Computed values

1. NbAu2 (I4/mmm): HISS density of states within about 0.4 eV of the Fermi energy 0.535 states/eV per atom
2. Y4Ga2O (P21/m): GAM density of states within about 0.4 eV of the Fermi energy 0.696 states/eV per atom
3. BaPdSb2 (P21/m), neutral B interstitial, 32-atom cell: HSE06 density of states within about 0.4 eV of the Fermi energy 0.321 states/eV per atom
4. W3Ge (Pm-3n), neutral Ge vacancy, 32 atoms/cell: r2SCAN density of states within about 0.4 eV of the Fermi energy 0.418 states/eV per atom
5. Ta3B2 (P4/mbm), substitutional Cu on the Ta site (12-fold site), 8.33% Cu doping: PBEsol density of states within about 0.4 eV of the Fermi energy 0.322 states/eV per atom
6. SrMg5 (P4/mmm): r2SCAN (remark: doubtful) density of states within about 0.4 eV of the Fermi energy 0.428 states/eV per atom
7. SnGe2 (Cm), substitutional Sb on the Sn site (next to 1 Ge and 3 Sn), 1 of 12 replaced: PBEsol density of states within about 0.4 eV of the Fermi energy 0.205 states/eV per atom
8. Co2Pt4AuCu (P4mm), substitutional Fe on the Co site (site 2 of 2), 25% Fe doping: r2SCAN density of states within about 0.4 eV of the Fermi energy 0.660 states/eV per atom, spin polarization ratio near the Fermi energy -36.22 %, net spin magnetisation per cell 11.62 μB, largest atomic spin magnetic moment 3.345 μB